Simulation summary

amorphous In-Ga-Zn-O (In:Ga:Zn = 2:1:3), In atom (bonded to 5 O; to 6 O without the defect; 2.36 Å from the defect) at an O vacancy holding one H (charge -1; as H on metal; the missing O was bonded to 2 In and 2 Zn; nearest metals Zn at 1.8 Å, Zn at 1.9 Å, In at 2.4 Å, In at 3.1 Å and Zn at 3.5 Å); LAK on r2SCAN geometries (remark: such values missed their lab check, which had only other elements; a learned potential made the glass; the structure isn't a minimum in HSE06; it may ionize in a larger cell; metals trap two of the electrons, and in HSE06 such forms are almost never as stable as charge +1; the sign means little, as η is near 1); quadrupole coupling C_Q of ¹¹⁵In: 197 MHz
amorphous In-Ga-Zn oxide (In:Ga:Zn = 5:1:6), In atom (bonded to 5 O; 3.62 Å from the defect) at an O vacancy holding one H (charge +1; as H on metal; the missing O was bonded to 2 In and 1 Ga; nearest metals Ga at 1.8 Å, In at 2.5 Å, In at 2.5 Å, Zn at 3.2 Å and In at 3.6 Å); HSE06 on r2SCAN geometries (remark: such values missed their lab check, which had only other elements; a learned potential made the glass); quadrupole coupling C_Q of ¹¹⁵In: 379 MHz
amorphous In-Ga-Zn oxide (In:Ga:Zn = 1:3:2), In atom (bonded to 5 O; 3.98 Å from the defect) at an O vacancy (charge +2; the missing O was bonded to 2 In and 1 Ga; nearest metals In at 2.2 Å, Ga at 2.8 Å, In at 3.0 Å, Zn at 3.2 Å and Ga at 3.3 Å); r²SCAN (remark: such values missed their lab check, which had only other elements; a learned potential made the glass); quadrupole coupling C_Q of ¹¹⁵In: 256 MHz; field-gradient asymmetry η: 0.69
amorphous In-Ga-Zn oxide (In:Ga:Zn = 3:2:1), In atom (bonded to 5 O; 3.17 Å from the defect) at interstitial H (charge -1; as a hydroxyl; nearest metals Ga at 2.4 Å, In at 2.8 Å, In at 3.0 Å, In at 3.2 Å and Ga at 3.2 Å); r²SCAN (remark: such values missed their lab check, which had only other elements; a learned potential made the glass; it may ionize in a larger cell; metals trap two of the electrons, and in HSE06 such forms are almost never as stable as charge +1; includes a lasting rearrangement of the glass); quadrupole coupling C_Q of ¹¹⁵In: 204 MHz; field-gradient asymmetry η: 0.75
amorphous In-Ga-O with In:Ga = 2:1, In atom (bonded to 7 O; 3.94 Å from the defect) at an O vacancy (charge +2; the missing O was bonded to 4 In; nearest metals In at 2.3 Å, In at 2.3 Å, In at 2.5 Å, In at 2.7 Å and Ga at 3.8 Å); HSE06 on r2SCAN geometries (remark: such values missed their lab check, which had only other elements; a learned potential made the glass); quadrupole coupling C_Q of ¹¹⁵In: -279 MHz
amorphous In2O3, In atom (bonded to 6 O; 2.78 Å from the defect) at an O vacancy (charge +2; the missing O was bonded to 4 In; nearest metals In at 2.2 Å, In at 2.6 Å, In at 2.7 Å, In at 2.8 Å and In at 3.6 Å); HSE06 on r2SCAN geometries (remark: such values missed their lab check, which had only other elements; a learned potential made the glass; includes a lasting rearrangement of the glass); quadrupole coupling C_Q of ¹¹⁵In: 191 MHz
amorphous InGaZnO4 cooled from the melt at 3 K/ps, In atom (bonded to 4 O and 1 H; to 6 O without the defect; 2.03 Å from the defect) at an O vacancy with one H 3.6 Å away (charge -1; as H on metal; the missing O was bonded to 2 In and 1 Zn; the metals nearest to the vacant site are Zn at 1.4 Å, Ga at 1.5 Å, In at 2.4 Å, Zn at 2.9 Å and Zn at 3.5 Å); r²SCAN (remark: such values missed their lab check, which had only other elements; a learned potential made the glass; metals trap two of the electrons, and in HSE06 such forms are almost never as stable as charge +1); quadrupole coupling C_Q of ¹¹⁵In: -150 MHz; field-gradient asymmetry η: 0.66
amorphous In-Zn-O with In:Zn = 5:1, In atom (bonded to 6 O; 2.97 Å from the defect) at interstitial H (charge +1; as a hydroxyl; nearest metals Zn at 2.4 Å, In at 2.6 Å, In at 2.7 Å, In at 2.8 Å and Zn at 2.8 Å); LAK on r2SCAN geometries (remark: such values missed their lab check, which had only other elements; a learned potential made the glass; the sign means little, as η is near 1); quadrupole coupling C_Q of ¹¹⁵In: 112 MHz
amorphous In-Ga-O with In:Ga = 3:1, In atom (bonded to 6 O; 3.45 Å from the defect) at an O vacancy holding one H (charge -1; as H on metal; the missing O was bonded to 3 In and 1 Ga; nearest metals In at 1.9 Å, In at 2.0 Å, Ga at 2.1 Å, In at 2.7 Å and Ga at 3.7 Å); r²SCAN (remark: such values missed their lab check, which had only other elements; a learned potential made the glass; it may ionize in a larger cell; metals trap two of the electrons, and in HSE06 such forms are almost never as stable as charge +1; the sign means little, as η is near 1); quadrupole coupling C_Q of ¹¹⁵In: -87 MHz; field-gradient asymmetry η: 0.98
amorphous In-Ga-Zn-O (In:Ga:Zn = 4:1:1), In atom (bonded to 6 O; 3.36 Å from the defect) at interstitial H (charge -1; as H on metal; nearest metals In at 1.8 Å, In at 2.1 Å, Zn at 3.0 Å, In at 3.1 Å and In at 3.4 Å); r²SCAN (remark: such values missed their lab check, which had only other elements; a learned potential made the glass; usually not the lowest form at this charge; the sign means little, as η is near 1); quadrupole coupling C_Q of ¹¹⁵In: 220 MHz; field-gradient asymmetry η: 0.97
amorphous In-Zn oxide (In:Zn = 2:1), In atom (bonded to 5 O; 2.76 Å from the defect) at an O vacancy holding two H (charge 0; as two H on metals; the missing O was bonded to 4 In; nearest metals In at 1.9 Å, In at 2.1 Å, In at 2.4 Å, In at 2.6 Å and In at 3.4 Å); HSE06 on r2SCAN geometries (remark: such values missed their lab check, which had only other elements; a learned potential made the glass); quadrupole coupling C_Q of ¹¹⁵In: -208 MHz
amorphous In-Ga-Zn-O (In:Ga:Zn = 2:3:1), In atom (bonded to 6 O at 2.07 to 2.40 Å), quenched structure 4, no defects; LAK on r2SCAN geometries (remark: such values missed their lab check, which had only other elements; a learned potential made the glass); quadrupole coupling C_Q of ¹¹⁵In: 255 MHz